{"formula": "lone Pd adatom on stepped Au(111) at the B step (triangular microfacet)", "xc": "RPBE", "remark": "the same calculation in r2SCAN+rVV10 missed its lab check on barriers", "hopping barrier on the upper terrace [eV]": 0.067, "hopping barrier along the step's foot [eV]": 0.338, "barrier for descending the step by a hop, from its upper edge [eV]": 0.511, "Ehrlich-Schwoebel barrier by a hop (descent saddle less terrace saddle) [eV]": 0.306, "barrier for descending the step by exchange, from its upper edge [eV]": 0.262, "Ehrlich-Schwoebel barrier by exchange (descent saddle less terrace saddle) [eV]": 0.057}
{"formula": "single Zn adatom at a close-packed step of fcc Co(100)", "xc": "RPBE", "remark": "the same calculation in r2SCAN+rVV10 missed its lab check on barriers", "hopping barrier on the upper terrace [eV]": 0.271, "hopping barrier along the step's foot [eV]": 0.231, "barrier for descending the step by a hop, from its upper edge [eV]": 0.338, "Ehrlich-Schwoebel barrier by a hop (descent saddle less terrace saddle) [eV]": 0.115, "barrier for descending the step by exchange, from its upper edge [eV]": 0.886, "Ehrlich-Schwoebel barrier by exchange (descent saddle less terrace saddle) [eV]": 0.663}
{"formula": "lone In adatom on stepped Pt(111) at the B step (triangular microfacet)", "xc": "RPBE", "remark": "the same calculation in r2SCAN+rVV10 missed its lab check on barriers; the program warned about an electronic state", "hopping barrier on the upper terrace [eV]": 0.087, "barrier for descending the step by a hop, from its upper edge [eV]": 0.178, "Ehrlich-Schwoebel barrier by a hop (descent saddle less terrace saddle) [eV]": 0.156, "barrier for descending the step by exchange, from its upper edge [eV]": 0.822, "Ehrlich-Schwoebel barrier by exchange (descent saddle less terrace saddle) [eV]": 0.799}
{"formula": "single adatom of Ni at a step of type A (square microfacet) on Re(0001)", "xc": "r2SCAN+rVV10", "remark": "this method missed its lab check on barriers", "hopping barrier on the upper terrace [eV]": 0.365, "hopping barrier along the step's foot [eV]": 0.967, "barrier for descending the step by a hop, from its upper edge [eV]": 0.649, "Ehrlich-Schwoebel barrier by a hop (descent saddle less terrace saddle) [eV]": 0.323, "barrier for descending the step by exchange, from its upper edge [eV]": 0.653, "Ehrlich-Schwoebel barrier by exchange (descent saddle less terrace saddle) [eV]": 0.326}
{"formula": "single adatom of Zr at a step of type A (square microfacet) on Ag(111)", "xc": "r2SCAN+rVV10", "remark": "this method missed its lab check on barriers; the adatom is metastable, as it's lower once it enters or rearranges the surface; functionals disagree on its spin", "hopping barrier on the upper terrace [eV]": 0.029, "hopping barrier along the step's foot [eV]": 0.257, "barrier for descending the step by a hop, from its upper edge [eV]": 0.746, "Ehrlich-Schwoebel barrier by a hop (descent saddle less terrace saddle) [eV]": 0.849, "barrier for descending the step by exchange, from its upper edge [eV]": 0.072, "Ehrlich-Schwoebel barrier by exchange (descent saddle less terrace saddle) [eV]": 0.175}
{"formula": "single Ni atom adsorbed at a close-packed step of Cu(100)", "xc": "PBEsol", "remark": "the same calculation in r2SCAN+rVV10 missed its lab check on barriers", "hopping barrier on the upper terrace [eV]": 0.854, "hopping barrier along the step's foot [eV]": 0.491, "barrier for descending the step by a hop, from its upper edge [eV]": 1.310, "Ehrlich-Schwoebel barrier by a hop (descent saddle less terrace saddle) [eV]": 0.474, "barrier for descending the step by exchange, from its upper edge [eV]": 0.537, "Ehrlich-Schwoebel barrier by exchange (descent saddle less terrace saddle) [eV]": -0.299}
{"formula": "single adatom of Zn at a step of type A (square microfacet) on Al(111)", "xc": "PBEsol", "remark": "the same calculation in r2SCAN+rVV10 missed its lab check on barriers", "hopping barrier on the upper terrace [eV]": 0.043, "hopping barrier along the step's foot [eV]": 0.336, "barrier for descending the step by a hop, from its upper edge [eV]": 0.178, "Ehrlich-Schwoebel barrier by a hop (descent saddle less terrace saddle) [eV]": 0.104, "barrier for descending the step by exchange, from its upper edge [eV]": 0.007, "Ehrlich-Schwoebel barrier by exchange (descent saddle less terrace saddle) [eV]": -0.068}